HBr adsorbed on bare TaC(100), coverage 0.78 per nm², reacted: split into Br (on Ta) and H (on Ta), 1 Br-H bond opened
functional: rev-vdW-DF2
shortest bond from adsorbate Br to surface Ta: 2.58 Å